DFT results

Task: estimate the r2SCAN result for Ga on Si's site at the Si core of the basal 90° Shockley partial in SiC (P63mc) (4H polytype, Burgers vector 1/3⟨1-100⟩, line along ⟨11-20⟩, glide plane (0001), core structure: glide set, with the single-period reconstruction, one defect per 12.3 Å of line) (remark: not checked against measurements).
Answer: charge transition level ε(+1/0) at the dislocation core, relative to the bulk VBM 1.10 eV, charge transition level ε(0/-1) at the dislocation core, relative to the bulk VBM 1.14 eV and ε(0/-1) − E_VBM in the bulk 0.13 eV

Q: What does r2SCAN give for substitutional Te on the Si site at the 90° Shockley partial dislocation in elemental silicon (Si) (#227) (Burgers vector 1/6⟨112⟩, line along ⟨110⟩, glide plane (111), core structure: glide set, with the single-period reconstruction, one defect per 15.4 Å of line) (remark: not checked against measurements)?
A: The charge transition level ε(+1/0) at the dislocation core, relative to the bulk VBM is 0.22 eV, the ε(+2/+1) − E_VBM in the bulk is 0.42 eV and the ε(+1/0) − E_VBM in the bulk is 0.67 eV.